Simulation summary

- the reaction HN(CH3)2* → N(CH3)2* + H* on Si-terminated tetragonal MoSi2(112) precovered with 2.4 N(CH3)2 per nm², 1.24 nm² cell: rev-vdW-DF2 r(N···H) of the scissile bond in the transition structure 1.52 Å, imaginary frequency of the transition state (magnitude, rigid slab) 1065 cm-1, q_ads(TS), net Bader charge -0.66 e, ZPE difference between transition state and initial state -0.24 eV
- amorphous In-Ga-Zn oxide (In:Ga:Zn = 2:1:1), O atom (bonded to 1 In, 1 Ga and 1 Zn; 2.80 Å from the defect) at an O vacancy holding one H (charge +1; as H on metal; the missing O was bonded to 3 In and 1 Ga; nearest metals In at 2.0 Å, Ga at 2.0 Å, In at 2.7 Å, In at 3.3 Å and Ga at 3.6 Å): HSE06 on r²SCAN geometries (remark: such values missed their lab check; a learned potential made the glass) nuclear quadrupole coupling constant C_Q of ¹⁷O 4.80 MHz
- zinc blende Si0.5Ge0.5 (space group F-43m), B interstitial defect, atomically ordered alloy, net magnetization 0 μB/cell (q = +1), 1 μB/cell (q = 0), metastable structure at q = 0: r²SCAN (remark: one charge is never the lowest (negative U); the carrier changes its orbital on the way; such barriers missed their lab check, and real ones can be far lower) hole capture barrier E_b (classical, CCD, initial charge state q = 0) 0.33 eV
- vacuum-separated Hf0.5Zr0.5O2 (001) slab containing 6 cation layers and constructed from the monoclinic structure (space group P21/c), alternating Hf and Zr planes, 1 NH3 adsorbed per 27 Å² cell on each surface: one-shot HSE06 on r²SCAN+rVV10 orbitals and geometries (remark: not checked against measurements; sensitive to the arrangement of H; the k-mesh can miss a band edge) electron affinity (E_vac − bulk E_C), higher-E_vac face 1.81 eV, electron affinity χ of the lower-E_vac face, referenced to the bulk conduction band minimum 1.66 eV
- amorphous In-Ga-Zn oxide (In:Ga:Zn = 1:1:2), In atom (bonded to 5 O; 3.45 Å from the defect) at interstitial H (charge -1; as H on metal; nearest metals Ga at 1.6 Å, Zn at 1.9 Å, Zn at 2.3 Å, In at 3.0 Å and Zn at 3.2 Å): LAK on r²SCAN geometries (remark: such values missed their lab check, which had only other elements; a learned potential made the glass; usually not the lowest form at this charge; includes a lasting rearrangement of the glass) ¹¹⁵In quadrupole coupling C_Q (eQV_zz/h) 200 MHz
- amorphous mixed oxide of indium, gallium and zinc in the atomic proportions 1:3:2, O atom (bonded to 1 In, 1 Ga and 1 Zn; 2.59 Å from the defect) at an O vacancy (charge 0; the missing O was bonded to 3 In and 1 Ga; nearest metals Ga at 1.7 Å, In at 2.2 Å, In at 2.5 Å, In at 2.6 Å and Zn at 3.1 Å): r²SCAN (remark: not checked against measurements; a learned potential made the glass; with the core hole its sign may differ) initial-state O 1s core-level shift (CLS) from the mean O binding energy in the defect-free film 0.01 eV, initial-state oxygen 1s core-electron binding energy minus that of the same atom without the defect 0.12 eV
- Ti on the Al sublattice at the Σ3 (112)[1-10] symmetric tilt GB of Cu3Au-structured Al3Sc, 1 solute atom per 1.64 nm²: r²SCAN (remark: not checked against measurements; the host has moments that may be an artifact; the cut leaves faces that lie above the crystal's plain ones) Rice-Wang embrittlement energy per solute atom, signed negative for embrittlers and positive for cohesion enhancers, solute at its lowest-energy site on either fracture surface 0.38 eV, change in work of separation per area, solute in the most favourable surface site on either side of the fracture 0.04 J m-2, surface binding energy of the solute with respect to a substitutional site in bulk Al3Sc, most stable site on either fracture surface, negative for binding -0.87 eV
- isolated system of one neutral sodium atom and one neutral lutetium atom, lowest-energy state found, zero impact parameter, as a function of c.m. collision energy: scalar-relativistic r²SCAN (remark: not checked against measurements) apsis of the collision at 1 eV 2.304 Å, apsis of the collision at 3 eV 1.955 Å, apsis of the collision at 10 eV 1.587 Å, apsis of the collision at 30 eV 1.284 Å, apsis of the collision at 100 eV 0.974 Å, apsis of the collision at 300 eV 0.731 Å
- α-quartz silicon(IV) oxide, Fe-on-Si substitution: DD-RSH-CAM (remark: less sure for a partly filled d or f shell; the carriers may be the host's own; a charge may not be stable; the host's gap may be too wide; this method missed its lab check) (2+/1+) level relative to the valence band maximum 1.36 eV, (2+/1+) level's depth below the conduction band minimum 9.57 eV
- amorphous mixed oxide of indium, gallium and zinc in the atomic proportions 1:2:1, O atom (bonded to 2 Ga and 1 Zn; to 1 In, 2 Ga and 1 Zn without the defect; 3.70 Å from the defect) at an O vacancy holding one H (charge -1; as H on metal; the missing O was bonded to 1 In, 1 Ga and 1 Zn; nearest metals In at 2.0 Å, Zn at 2.1 Å, Ga at 2.6 Å, Ga at 3.2 Å and Zn at 3.5 Å): r²SCAN (remark: not checked against measurements; a learned potential made the glass; metals trap two of the electrons, and in HSE06 such forms are almost never as stable as charge +1; includes a lasting rearrangement of the glass; without the cell's charged background, about 0.2 eV higher per unit of positive charge; with the core hole its sign may differ) initial-state O 1s core-level shift (CLS) from the mean O binding energy in the defect-free film -0.08 eV, initial-state oxygen 1s core-electron binding energy minus that of the same atom without the defect 0.01 eV
- rutile TiO2 with 2 In for Ti and 1 Mo for Ti in 8 formula units, lowest arrangement found, stress-free, space group Imm2, the ideal rutile cell's axes a ≤ b: r²SCAN+rVV10 (remark: not checked against measurements; the cell is polar, so this may be a frozen ferroelectric's response; undoped rutile TiO2 comes out much too soft; includes local shifts around the defects) polarization P from ionic displacements and formal charges 16.8 μC/cm2
- Mo3Si (space group Pm-3n), Al on Mo's site: RPBE (remark: not checked against measurements) relative formation energy of Al (most stable site = 0) under extreme Mo-rich conditions, at which a native defect forms at no energy cost 2.88 eV, relative formation energy of Al (most stable site = 0) under extreme Si-rich conditions, at which a native defect forms at no energy cost 0.00 eV, E_f − E_f,min for Al sites at mid-range chemical potentials 1.14 eV
- a 4-atom Co cluster on TiN(111), with a full layer of NH in the places of the next N, lowest form found, unreacted with the surface: r²SCAN+rVV10 (remark: this method missed its lab check; rests on an intact structure that is metastable against reacting with the surface; an idealized termination) energy to split into supported clusters of 2 and 2 atoms 0.51 eV
- amorphous mixed oxide of indium, gallium and zinc in the atomic proportions 5:1:6, O atom (bonded to 2 In and 2 Zn; 3.52 Å from the defect) at an O vacancy (charge +2; the missing O was bonded to 3 In and 1 Zn; nearest metals In at 2.4 Å, In at 2.5 Å, Zn at 2.7 Å, In at 2.9 Å and Zn at 3.1 Å): r²SCAN (remark: not checked against measurements; a learned potential made the glass; without the cell's charged background, about 0.2 eV higher per unit of positive charge; with the core hole its sign may differ) initial-state O 1s core-level shift (CLS) from the mean O binding energy in the defect-free film 0.38 eV, initial-state oxygen 1s core-electron binding energy minus that of the same atom without the defect 0.05 eV
- orthorhombic Cu4Y3Si4 (space group Immm), r2SCAN-relaxed structure, a < b < c: r²SCAN with spin–orbit coupling + Boltzmann transport with a constant mean free path (remark: the same calculation in r2SCAN missed its lab check; so anisotropic that a polycrystal's value can lie far from the mean) apparent carrier concentration from the magnitude of the mean Hall coefficient at 295 K 0.775 ×10²² cm⁻³, Hall mobility per nanometre of carrier mean free path (T = 295 K) 2.67 cm²/Vs
- asymmetric 38.8° grain boundary (-8 -11 10)/(16 -5 -2) (Σ95) in fcc Rh: r²SCAN (remark: a lower structure may exist) excess volume per unit interface area 0.35 Å, shortest rhodium-rhodium distance 2.38 Å
- lanthanum substituted on the hafnium site at the 180° domain wall on (010) in ferroelectric Pca2_1 HfO2, unflipped tetragonal distortion, zero polar-layer shift across the wall, q = -1, defect at x = 0, y = 0, z = 0 of the nonpolar parent cell, areal density 1/(106 Å²) on the wall, wall migration with oxygen remaining in the same tetrahedral hole: HSE06 on r²SCAN+rVV10 geometries (remark: not checked against measurements) domain-wall propagation barrier in the absence of the defect, at equal wall area 0.504 eV
- hexagonal cadmium(II) sulfide, Co interstitial defect: DD-RSH-CAM (remark: a lower state may be missing; this method missed its lab check on levels) zero-phonon line (ZPL) for hole capture at q = +1 2.29 eV, d_FC (hole capture, initial charge state +1) 0.63 eV, peak photon energy emitted if hole capture by the +1 charge state is radiative 1.67 eV, spectral width of the emission at T = 300 K (h⁺ capture, initial q = +1) 0.44 eV
- amorphous MoO3 slab with a surface OH density of 4.1 per nm², modeling the native oxide on molybdenum, reaction [C2H5O]* + MoCl5 → Cl* + [C2H5O]MoCl4 at a full inhibitor layer of ethanol (bound by EtOH + OH* → C2H5O* + H2O; 3.4 per nm²), less one molecule per cell,, cell footprint 1.46 nm², gas pressure set to 10 Pa: transition-state theory on rev-vdW-DF2//r²SCAN+rVV10 (remark: not checked against measurements; in the adsorbed product the ligand only bridges to the surface; one patch of a glass that a learned potential made; with estimated vibrations) log₁₀ of the net reaction rate per surface site (s⁻¹) at 250 °C, side reactions ignored 2.7, log₁₀ of the net reaction rate per surface site (s⁻¹) at 400 °C, side reactions ignored 1.8, log₁₀ of the net reaction rate per surface site (s⁻¹) at 550 °C, side reactions ignored 1.2
- W substituting for one Si atom at a depth of 1.4 Å in Si-terminated RhSi(011) (MnP structure), b < a < c setting: BEEF-vdW on rescaled rev-vdW-DF2 geometries (remark: the same calculation in rev-vdW-DF2 missed its lab check on pure metals; a whole plane shifted sideways, so it may depend on the slab's size; reference state: a whole plane shifted sideways, so it may depend on the slab's size) segregation energy ΔE_seg referenced to a like site 4.2 Å beneath the surface (negative values favour this site) -0.21 eV
- Pca2_1 HfO2 (001) slab in vacuum (6 cation layers), polar axis [001], 1×2 slab with 2 OH⁻ added to the positively poled face and 2 H⁺ to the negatively poled face, 2 Hf replaced by Al and 1 O removed per 52 Å² cell, Al in the outermost cation layer of the positively poled face: PBEsol on r²SCAN+rVV10 geometries (remark: not checked against measurements; includes a lasting rearrangement of the host) reaction energy for Al doping from corundum with monoclinic HfO2 as the by-product 0.251 eV per Al
- zinc-blende BP (space group F-43m), H on P's site, neutral, H relaxed off the site, 1e20 defects/cm³: HSE06 (partly with r²SCAN force constants) + T-matrix and Boltzmann transport (remark: the same calculation in r2SCAN missed its lab check; from a small supercell, whose images affect the defect strongly) phonon thermal conductivity at 200 K 249 W/m-K, phonon thermal conductivity at 400 K 124 W/m-K, phonon thermal conductivity at 600 K 91.1 W/m-K
- 4H-carborundum, Sr-on-C substitution, Wyckoff 2a site, 4-fold coordinated by Si, mean neighbour distance 1.89 Å: HSE (remark: a lower state may be missing; the host's gap may be too narrow) (3+/2+) level relative to the valence band maximum 1.54 eV, (3+/2+) level's depth below the conduction band minimum 1.60 eV, (2+/1+) level relative to the valence band maximum 1.96 eV, (2+/1+) level's depth below the conduction band minimum 1.18 eV, (1+/1-) level relative to the valence band maximum 2.67 eV, (1+/1-) level's depth below the conduction band minimum 0.47 eV
- rutile magnesium difluoride, Zn interstitial defect: HSE (remark: a lower state may be missing; the guest may have taken a host atom's site; the host's gap may be too narrow; this method missed its lab check) (2+/0) level relative to the valence band maximum 6.65 eV, (2+/0) level's depth below the conduction band minimum 2.82 eV
- CoSi2 (space group Fm-3m), Pt on Co's site, rich limits set by the pure elements or spontaneous vacancies, ignoring other compounds: optB86b-vdW on r²SCAN geometries (remark: not checked against measurements) Pt impurity formation energy in the Co-rich limit, referenced to bulk Pt 0.17 eV, Pt impurity formation energy in the Si-rich limit, referenced to bulk Pt -1.17 eV
- gas-phase dissociative ionization e⁻ + AlMe(NEt2) → Al(NEt2) + CH3⁺ + 2 e⁻: ωB97M-V//ωB97X-D3(BJ) (remark: not checked against measurements) thermochemical onset at 0 K 11.28 eV
- HfO2/SiO2 on Si(001), O atom (bonded to 2 Si at 1.60 to 1.73 Å with an angle of 159°; 3.3 Å from the defect's centre; at the Si/SiO2 interface at the channel's upper face) at interstitial H (charge -1; 0.4 Å into the Si from the Si/SiO2 interface at the channel's upper face) in a stack: PBEsol ΔSCF on HSE06 geometries (remark: atoms' shifts narrowly missed their lab check; one small model of the interface) ΔE_B(O 1s) relative to the same atom in the defect-free system -1.16 eV, contribution of initial-state effects to the oxygen 1s XPS shift compared with the same atom without the defect -0.96 eV, final-state contribution to the O 1s core-level shift relative to the same atom without the defect -0.20 eV
- RuCp2 adsorbed on Si(111), with one H on each top Si atom, coverage 0.87 × 10¹⁴ cm⁻², molecular state: CCSD(T)-corrected RPA+rSE//r²SCAN+rVV10 (remark: not checked against measurements; the cluster correction is less sure than usual) adsorption energy, negative when adsorption is favourable -0.39 eV
- gas-phase dissociative ionization e⁻ + SiH2(nPr) → SiH2⁺ + nPr + 2 e⁻: r²SCAN-D4//ωB97X-D3(BJ) (remark: not checked against measurements) thermochemical onset at 0 K 11.62 eV
- gas-phase reaction MoO2F2 + SiH4 → MoO2HF + SiH3F: ωB97M-V//PBE0-D3(BJ) (remark: not checked against measurements) reaction enthalpy ΔH_r at T = 298 K 3.7 kJ/mol, Gibbs free energy of reaction at 298 K and 1 bar -2 kJ/mol, Gibbs free energy of reaction at 500 K and 1 bar -7 kJ/mol, Gibbs free energy of reaction at 700 K and 1 bar -10 kJ/mol
- outward hopping of atomic H at the Ir(111) facet, 1.7 H atoms/nm², from the lowest-energy site at a depth of 2.15–4.3 Å to the lowest-energy site within 2.15 Å below the surface: BEEF-vdW on rescaled rev-vdW-DF2 geometries overall barrier height excluding zero-point energy 0.43 eV
- isolated system of one neutral cobalt atom and one neutral lanthanum atom, lowest potential curve found, separated-atom asymptote set to zero: scalar-relativistic MP2 (remark: not checked against measurements; less sure, as one determinant describes the pair poorly; far from CCSD(T), as second order isn't enough) interaction energy at a separation of 1.3 Å 23.72 eV, interaction energy at a separation of 1.4 Å 10.81 eV, interaction energy at a separation of 1.5 Å 2.630 eV, interaction energy at a separation of 1.6 Å -2.416 eV, interaction energy at a separation of 1.8 Å -6.985 eV, interaction energy at a separation of 2 Å -6.836 eV